formula & case & theory & remark & activation barrier relative to the adsorbed reactant [eV] \\
\hline
reaction Al(acac)Cl2* → Al(acac)Cl* + Cl* on Al-terminated θ-CuAl2(001) & acac: acetylacetonate & RPBE//rev-vdW-DF2 & an adsorbate has partly split & 0.22 \\
reaction CHCHCHCHCHC* → CHCCHCHCHC* + H* on Ru/Si-terminated CsCl-type RuSi(110) & - & rev-vdW-DF2 & this method missed its lab check; the barrier may be too low, as DFT didn't follow the whole path & 0.92 \\